First-principles data

compound, case, functional, remark, result
WCl5 adsorbed on monolayer WSe2 (freestanding), "coverage 0.66 per nm², intact", r2SCAN+rVV10, "not checked against measurements; the gap nearly closes, so it's sensitive to the cell and method", "adsorption energy, negative when adsorption is favourable -0.49 eV"
amorphous Ga-Zn-O with Ga:Zn = 1:5, "Zn atom (bonded to 4 O; to 5 O without the defect; 2.36 Å from the defect) at an O vacancy (charge 0; the missing O was bonded to 4 Zn; nearest metals Zn at 1.5 Å, Zn at 1.7 Å, Zn at 2.4 Å, Zn at 2.9 Å and Zn at 3.0 Å)", HSE06 on r2SCAN geometries, such values missed their lab check; a learned potential made the glass; includes a lasting rearrangement of the glass, C_Q(⁶⁷Zn) -24.2 MHz